DFT results

1. Si(111) covered by 1 ML H (one per top Si atom), etch step (*Si)GeH2F + HF(g) → *SiH + GeH2F2(g) (HF breaking the last Ge-Si back bond), 1.15 nm² supercell: r²SCAN+rVV10 Ge-F separation at the saddle point (bond formed in the reaction) 2.04 Å, Si-H separation at the saddle point (bond formed in the reaction) 1.73 Å, interatomic F-H distance in the activated complex (bond cleaved by the reaction) 1.34 Å, interatomic Ge-Si distance in the activated complex (bond cleaved by the reaction) 2.73 Å, lower bound on the imaginary frequency of the first-order saddle point 944 cm-1
2. Si<sub>0.5</sub>Ge<sub>0.5</sub>(100)-(2×1), with one F on each dimer atom, etch step (*Si)2(*SiF)GeF → the surface without it + GeF2(g) (GeF2 leaving, with its neighbour's F), 1.22 nm² cell, Ge site starting with one 1.74 Å bond to F and 2.40, 2.41 and 2.46 Å bonds to Si: r²SCAN+rVV10 (remark: one random arrangement of the alloy; the saddle covers only part of the step) Ge-F separation at the saddle point (bond formed in the reaction) 3.77 Å, interatomic Si-F distance in the activated complex (bond cleaved by the reaction) 1.57 Å, length of the shortest of 3 scissile Ge-Si bonds in the transition-state geometry 2.50 Å, length of the longest of 3 scissile Ge-Si bonds in the transition-state geometry 3.81 Å, lower bound on the imaginary frequency of the first-order saddle point 76 cm-1
3. Ge(111) with a monolayer of H (one on each outermost Ge atom), etch step (*Ge)3GeH + HF(g) → (*Ge)3GeF + H2(g) (HF replacing H), cell area 1.25 nm²: r²SCAN+rVV10 Ge-F distance at the transition state (a bond that the reaction forms) 2.18 Å, H-H distance at the transition state (a bond that the reaction forms) 0.90 Å, fluorine–hydrogen separation in the transition state for the bond that breaks 1.32 Å, germanium–hydrogen separation in the transition state for the bond that breaks 1.91 Å, lower limit on the imaginary-mode frequency ν<sub>i</sub> at the saddle point 989 cm-1